first intermediate in the aqueous cleavage of the Si-Si bond of Si(SiH3)2(OH)-SiH3 (a cluster model of silicon) by HF2⁻, 3 further explicit waters, etchant at 1 mol/L, associative path; at this point: adduct by B3LYP-D4/C-PCM → Si(central)–Si(leaving) bond length 2.339 Å, Si-F bond length (entering group) 2.145 Å, angle between the newly bound group and the leaving group at the reaction center 80 degrees
pristine TiN(100), reaction [C4H9S]* + Ru(chd)(CO)3 → [C4H9S]Ru(chd)(CO)2* + CO (Ru(chd)(CO)3 = tricarbonyl(1,3-cyclohexadiene)ruthenium) at a full inhibitor layer of butanethiol (bound by BuSH → C4H9S* + ½ H2; 5.6 per nm²), 1.78 nm² periodic slab model by rev-vdW-DF2//r2SCAN+rVV10 (remark: not checked against measurements; from a constrained structure, not a true saddle; its electronic state is in doubt; the reference layer relaxed to a lower form) → energy barrier with respect to the adsorbed state 5.97 eV